DFT results

## α-cristobalite SiO2(101) with 4.9 single silanols per nm², C atom (in C7H15N2, which has no bond to the surface; bonded to N and 2 C; one of 2 alike) of reacted N,N'-dimethyl-2,4-pentanediimine (enamine) (turned into C7H15N2 (with H from the slab, with no bond to the surface)), coverage 0.61 per nm²
r²SCAN ΔSCF on r²SCAN+rVV10 geometries results
remark: not checked against measurements; other products may be lower
core-level C 1s binding-energy shift (relative to C bonded to N and 2 C in gaseous Hnacnac, 1.34, 1.38 and 1.50 Å from its heavy neighbours): 1.26 eV
initial-state part of the C 1s shift (relative to C bonded to N and 2 C in gaseous Hnacnac, 1.34, 1.38 and 1.50 Å from its heavy neighbours): 1.88 eV
final-state (screening) part of the C 1s shift (relative to C bonded to N and 2 C in gaseous Hnacnac, 1.34, 1.38 and 1.50 Å from its heavy neighbours): -0.62 eV

## isolated neutral V–Lu diatomic system, lowest-energy electronic solution found, vs. two non-interacting atoms
scalar-relativistic ωB97M-V results
remark: not checked against measurements
pair potential V(r) at r = 1.3 Å: 29.73 eV
pair potential V(r) at r = 1.4 Å: 18.16 eV
pair potential V(r) at r = 1.5 Å: 10.96 eV
pair potential V(r) at r = 1.6 Å: 6.604 eV
pair potential V(r) at r = 1.8 Å: 2.297 eV
pair potential V(r) at r = 2 Å: 0.622 eV

## one Ti atom on suspended single-layer 1H-NbS₂ with two vertically aligned S vacancies, one per face
r²SCAN+rVV10 on rev-vdW-DF2 geometries results
remark: this method missed its lab check; noisy, as this method makes the sheet falsely magnetic
ETS (through-sheet penetration, free atom = 0): -3.89 eV
ΔETS for passing through the sheet (ref. adatom on pristine sheet): 2.26 eV

## gas-phase formation of Ti(CH₃)Br₃ and Al(CH₃)₂Br from TiBr₄ and Al(CH₃)₃ via ligand exchange
transition-state theory with Eckart tunneling on ωB97M-V//ωB97X-D3(BJ) results
remark: not checked against measurements; overstated, as the saddle lies below the reactants
log10 of the reaction efficiency k/k_coll at 100 °C in the high-pressure limit: -4.7
log10 of the reaction efficiency k/k_coll at 200 °C in the high-pressure limit: -4.9
log10 of the reaction efficiency k/k_coll at 300 °C in the high-pressure limit: -4.9
log10 of the reaction efficiency k/k_coll at 400 °C in the high-pressure limit: -4.9